We ran DFT-r2SCAN on Sc3AlGaN5 (Cmcm) and found that its hole effective mass (harmonic mean over directions) is 0.349 m0 and its enthalpy of mixing ΔH_mix from the I4/mmm end members Sc3Ga2N5 and Sc3Al2N5 is -0.552 meV atom⁻¹.

When Hf2TiSnO8 (P2, No. 3) is calculated with PBEsol+U (remark: doubtful), the hole effective mass (harmonic mean over directions) is 3.617 m0.

When Pb5S2Se3 (C2/m, No. 12) is calculated with r²SCAN+rVV10 (remark: doubtful), the hole effective mass (harmonic mean over directions) is 0.150 m0.

When Li2Zn3Te4 (P-43m, No. 215) is calculated with DFT-PBEsol, the hole effective mass (harmonic mean over directions) is 0.244 m0, the shear modulus (VRH average) is 17.66 GPa, the Hill-averaged Young's modulus is 45.79 GPa, the elastic stiffness constant C11 is 55.38 GPa, the elastic stiffness constant C12 is 28.54 GPa and the elastic stiffness constant C44 is 21.23 GPa.

When Al2SeS (P63mc, No. 186) is calculated with PBEsol+D3(BJ), the hole effective mass (harmonic mean over directions) is 0.433 m0.

When Cs4Sn3PbF12 (Im-3m) is calculated with DFT-PBEsol, the hole effective mass (harmonic mean over directions) is 0.226 m0.

We ran revPBE on Ta2NbVO10 (Pm, No. 6) and found that its hole effective mass (harmonic mean over directions) is 1.888 m0.

We ran DFT-PBE on Li8Ge2SO7 (Pm, No. 6) (remark: doubtful) and found that its hole effective mass (harmonic mean over directions) is 1.657 m0.

We ran r²SCAN+D4 on a nanosheet of In2SeS (R3m, No. 160) (2 monolayers) and found that its hole effective mass (harmonic mean over directions) is 5.291 m0.

When Cd2Sn3O8 (C2/m, No. 12) is calculated with DFT-PBE (remark: doubtful), the hole effective mass (harmonic mean over directions) is 2.952 m0.

When BaSr2Ti3O9 (P-3m1, No. 164) is calculated with DFT-PBE (remark: doubtful), the hole effective mass (harmonic mean over directions) is 1.182 m0.

When 3R-MoSe2 is calculated with DFT (LDA), the hole effective mass (harmonic mean over directions) is 0.937 m0. As measured, MoSe2 (phase not stated) has a hole mass of 0.75 m_e (monolayer, spin-resolved, heavier of two spin-split valence bands).

We ran DFT-PBEsol on CdInAlO4 (R3m, No. 160) and found that its hole effective mass (harmonic mean over directions) is 2.469 m0, its shear modulus (VRH average) is 39.22 GPa, its Hill-averaged Young's modulus is 108.9 GPa, its elastic stiffness constant C11 is 218.4 GPa and its elastic stiffness constant C12 is 120.5 GPa.

When Al6P2NAs3 (P31m, No. 157) is calculated with DFT-r2SCAN, the hole effective mass (harmonic mean over directions) is 0.349 m0 and the enthalpy of mixing ΔH_mix from the P3m1 end members Al2PAs and Al2NAs is -39.59 meV atom⁻¹.

We ran optB88-vdW on Al5GaSb2As4 (P3m1, No. 156) (remark: doubtful: the gap is so narrow that the bands may be inverted) and found that its hole effective mass (harmonic mean over directions) is 0.180 m0.

When ScIn2Cu3O6 (C2/m, No. 12) is calculated with LDA+U (remark: doubtful), the hole effective mass (harmonic mean over directions) is 2.440 m0.